DFT results

According to r2SCAN+rVV10, AgCuPSe4 in I-4, No. 82 has a DOS(E_F) of 0.88 per eV per atom.

According to DFT-r2SCAN, NbP2Ru3 in Pmc21, No. 26 has a DOS(E_F) of 0.60 per eV per atom.

According to DFT-r2SCAN, Sc4AsSe3 in Cmmm has a DOS(E_F) of 0.52 per eV per atom.

According to DFT-r2SCAN, C14 Be2V in P63/mmc, No. 194 has a DOS(E_F) of 0.53 per eV per atom.

At the DFT-r2SCAN level, Ga4Yb in I4/mmm, No. 139 shows a DOS(E_F) of 0.26 per eV per atom.

According to DFT-r2SCAN, VMn2Zn in P4/mmm has a DOS(E_F) of 0.60 per eV per atom.

According to DFT-r2SCAN, Y2Cu2In in P4/mbm has a DOS(E_F) of 0.80 per eV per atom.

According to DFT-r2SCAN, Zr4CoCu3 in Pmm2 has a DOS(E_F) of 0.63 per eV per atom.

At the DFT-r2SCAN level, Mg6IrPt5 in Cmmm shows a DOS(E_F) of 0.25 per eV per atom.

According to DFT-r2SCAN, Ag2ScY in P4/mmm, No. 123 has a DOS(E_F) of 0.61 per eV per atom.

At the DFT-r2SCAN level, Ge3Pd9Sr in C2/m, No. 12 shows a DOS(E_F) of 0.45 per eV per atom.

According to DFT-r2SCAN, GeNb2Ti in Cmcm, No. 63 has a DOS(E_F) of 0.64 per eV per atom.

According to DFT-r2SCAN, Al2CaIrPt in P4/nmm, No. 129 has a DOS(E_F) of 0.36 per eV per atom.

At the DFT-r2SCAN level, Mn2S6SnTl2 in C2/m, No. 12 shows a DOS(E_F) of 0.35 per eV per atom.

At the DFT-r2SCAN level, Ga3Hf3Ir in Cmcm, No. 63 shows a DOS(E_F) of 0.51 per eV per atom.

According to DFT-r2SCAN, Co3MnP4 in Pm, No. 6 has a DOS(E_F) of 0.19 per eV per atom.

At the DFT-r2SCAN level, BaIn5Sc4 in P4/mmm, No. 123 shows a DOS(E_F) of 0.63 per eV per atom.

According to r2SCAN+rVV10, AgAsLa2 in Cmcm, No. 63 has a DOS(E_F) of 0.52 per eV per atom.

According to DFT-r2SCAN, MoNiP2 in P63/mmc, No. 194 has a DOS(E_F) of 0.26 per eV per atom.

According to DFT-r2SCAN, Nb2Zn in P42/mnm has a DOS(E_F) of 0.81 per eV per atom.

At the DFT-r2SCAN level, C3NTi4 in R-3m, No. 166 shows a DOS(E_F) of 0.18 per eV per atom.

At the DFT-r2SCAN level, CMn3 in Pnma, No. 62 shows a DOS(E_F) of 0.54 per eV per atom.

At the DFT-r2SCAN level, Fe2IrZn in P4/mmm shows a DOS(E_F) of 0.44 per eV per atom.

At the DFT-r2SCAN level, Ag3BaZn in P63/mmc, No. 194 shows a DOS(E_F) of 0.40 per eV per atom.